Computed values

formula & symmetry & system & theory & remark & result \\
\hline
Nb$_{2}$Se$_{2}$STe & - & two-dimensional structure, uniaxial strain ε$_{yy}$ = -1%, y in-plane and ⊥ shortest lattice vector & MACE-MPA-0 (machine-learned potential) & - & energy relative to the unstrained cell 0.763 meV/atom; uniaxial stress, positive in tension -0.693 N/m \\
B2 WMo & Pm-3m & +1.5% biaxial strain in the (001) plane, other dimensions held & PET-MAD-S 1.6 (machine-learned potential) & - & energy relative to the unstrained cell 11.29 meV/atom; mean in-plane stress, positive in tension 7.604 GPa \\
Cr3P & I-42m & -2% biaxial strain in the (110) plane & PET-OMat-S (machine-learned potential) & - & energy relative to the unstrained cell 12.61 meV/atom; mean in-plane stress, positive in tension -9.277 GPa \\
W3MoS8 & Imm2 & -4.5% uniaxial strain along [100] & PET-MAD-S 1.6+D3(BJ) (machine-learned potential) & - & energy relative to the unstrained cell 29.42 meV/atom; uniaxial stress, positive in tension -11.89 GPa \\
TiZrMn$_{2}$O$_{6}$ & R3, no. 146 & uniaxially strained by +1% along [1-100] & PET-OMat-S (machine-learned potential) & - & energy relative to the unstrained cell 0.679 meV/atom; uniaxial stress, positive in tension 1.777 GPa \\
Ga$_{3}$InN$_{4}$ & Cm, no. 8 & +1.5% isotropic strain within the (100) plane & DFT-LDA & - & energy relative to the unstrained cell 5.848 meV/atom; mean in-plane stress, positive in tension 5.442 GPa \\
GeSi$_{3}$ & P3m1, no. 156 & -1% isotropic strain within the (10-10) plane & PET-OMat-S (machine-learned potential) & - & energy relative to the unstrained cell 2.520 meV/atom; mean in-plane stress, positive in tension -1.898 GPa \\
Sn3Si4Ge7 & R3m & +1% biaxial strain in the (0001) plane & GGA-PBE & - & energy relative to the unstrained cell 1.921 meV/atom; mean in-plane stress, positive in tension 1.300 GPa \\
Co$_{2}$SSb$_{2}$O & Pm, no. 6 & ε$_{biax}$ = +1.5% in the (010) plane, all other strains zero & PET-OMAD-S (machine-learned potential) & - & energy relative to the unstrained cell 6.035 meV/atom; mean in-plane stress, positive in tension 4.081 GPa \\
RuNiGe2 & Pmc21 & +2.4% biaxial strain in the (001) plane & PET-OMat-S (machine-learned potential) & - & energy relative to the unstrained cell 10.67 meV/atom; mean in-plane stress, positive in tension 4.946 GPa \\
Ge$_{2}$SSe & Pmc2$_{1}$, no. 26 & ε$_{biax}$ = +3% in the (001) plane, all other strains zero & DFT-LDA & - & energy relative to the unstrained cell 13.41 meV/atom; mean in-plane stress, positive in tension 3.147 GPa \\
SnSi5C4Ge2 & Cm & +0.75% biaxial strain in the (010) plane & SevenNet-l3i5 (machine-learned potential) & - & energy relative to the unstrained cell 1.198 meV/atom; mean in-plane stress, positive in tension 1.746 GPa \\
TiSi$_{2}$O$_{6}$ & C222, no. 21 & +0.75% isotropic strain within the (001) plane & rigid-ion Morse (force field) & - & energy relative to the unstrained cell 0.639 meV/atom; mean in-plane stress, positive in tension 0.878 GPa \\
NiAl2 & P21/m & +1.12% shear strain between [100] and [010] & PET-OMat-S (machine-learned potential) & - & energy relative to the unstrained cell 0.147 meV/atom; shear stress 0.326 GPa \\
Co$_{11}$Ru & Pmm2, no. 25 & -1% isotropic strain within the (001) plane & MACE-MPA-0 (machine-learned potential) & - & energy relative to the unstrained cell 2.745 meV/atom; mean in-plane stress, positive in tension -4.040 GPa \\
TiZrBa$_{2}$O$_{6}$ & Pmm2, no. 25 & +1% isotropic strain within the (010) plane & rigid-ion Morse (force field) & doubtful & energy relative to the unstrained cell 2.764 meV/atom; mean in-plane stress, positive in tension 3.128 GPa \\
Na2SiO3 & Cmc21 & -1% biaxial strain in the (010) plane & GGA-PBEsol & - & energy relative to the unstrained cell 1.093 meV/atom; mean in-plane stress, positive in tension -1.175 GPa \\
cubic perovskite TiBaO$_{3}$ & - & shear strain of +3.6% between the [001] and [110] directions & r²SCAN & - & energy relative to the unstrained cell 6.806 meV/atom; shear stress 4.754 GPa \\
MoW$_{6}$Ta & R-3m, no. 166 & shear strain of +6.75% between the [0001] and [1-100] directions & EAM (force field) & - & energy relative to the unstrained cell 31.64 meV/atom; shear stress 9.282 GPa \\
cubic Rb2SiF6 & Fm-3m & +0.5% uniaxial strain along [001] & GGA-PBEsol & - & energy relative to the unstrained cell 0.176 meV/atom; uniaxial stress, positive in tension 0.128 GPa \\
MoW$_{3}$O$_{12}$ & P4, no. 75 & ε$_{biax}$ = +1.5% in the (001) plane, all other strains zero & MACE-MPA-0 (machine-learned potential) & - & energy relative to the unstrained cell 4.977 meV/atom; mean in-plane stress, positive in tension 4.826 GPa \\
SnTiBa$_{2}$O$_{6}$ & P4/mmm, no. 123 & ε$_{biax}$ = -3% in the (110) plane, all other strains zero & GGA-PBE & - & energy relative to the unstrained cell 31.30 meV/atom; mean in-plane stress, positive in tension -12.96 GPa \\
V2SeS & Pmmn & +1.6% biaxial strain in the (010) plane, other dimensions held & GGA-PBEsol & doubtful & energy relative to the unstrained cell 6.172 meV/atom \\
KMgBi & P4/nmm & +0.75% shear strain between [100] and [001] & PET-OMAD-S (machine-learned potential) & - & energy relative to the unstrained cell 0.051 meV/atom; shear stress 0.069 GPa \\
Al$_{6}$CuRu$_{5}$ & Cmmm, no. 65 & [001] axis strained by -3.6%, remaining dimensions unchanged & GGA-PBEsol & doubtful & energy relative to the unstrained cell 18.69 meV/atom \\
GeSi$_{3}$C$_{3}$Sn & Pm, no. 6 & uniaxially strained by +1.5% along [001] & PET-OMat-S (machine-learned potential) & - & energy relative to the unstrained cell 2.696 meV/atom; uniaxial stress, positive in tension 3.949 GPa \\
PdCo & C2/m, no. 12 & -1% isotropic strain within the (100) plane & PET-OMat-S (machine-learned potential) & - & energy relative to the unstrained cell 2.161 meV/atom; mean in-plane stress, positive in tension -2.671 GPa \\
ZrSSe & - & two-dimensional structure, isotropic in-plane strain of +1.5% & PET-OMat-S (machine-learned potential) & - & energy relative to the unstrained cell 4.381 meV/atom; mean in-plane stress, positive in tension 1.127 N/m \\
C15 V$_{2}$Ta & Fd-3m, no. 227 & uniaxially strained by +2% along [001] & MACE-MPA-0 (machine-learned potential) & - & energy relative to the unstrained cell 5.070 meV/atom; uniaxial stress, positive in tension 5.298 GPa \\
CuCo & P3m1, no. 156 & -1% isotropic strain within the (0001) plane & PET-OMat-S (machine-learned potential) & - & energy relative to the unstrained cell 2.759 meV/atom; mean in-plane stress, positive in tension -4.007 GPa \\
VTiHf$_{2}$O$_{8}$ & Cm, no. 8 & +2.4% isotropic strain within the (001) plane & GGA-PBEsol & doubtful & energy relative to the unstrained cell 11.41 meV/atom \\
Ti$_{3}$CN$_{2}$ & P-3m1, no. 164 & +1.5% isotropic strain within the (11-20) plane & GGA-PBE & - & energy relative to the unstrained cell 7.578 meV/atom; mean in-plane stress, positive in tension 8.114 GPa \\